DFT results

When an S atom (bonded to 3 O and C) of intact adsorbed MeSO3H on Ru(0001) with one hcp-bound O atom per four top-layer Ru atoms (2×2 periodicity) (θ = 0.99 nm⁻²) is calculated with r2SCAN ΔSCF on r2SCAN+rVV10 geometries (remark: its lab check passed, but had no case like this; at best metastable, as a reacted form is lower), the S 2p3/2 XPS peak position on a Fermi-referenced binding-energy scale calibrated with one measured line is 168.40 eV.